rev-vdW-DF2 run on Mo(NMe2)4 adsorbed on bare Cu(111), intact molecule, surface coverage 0.67 nm^-2 (remark: the same calculation in r2SCAN+rVV10 missed its lab check) finished: adsorbate binding energy Eb (more negative = stronger binding) = -1.31 eV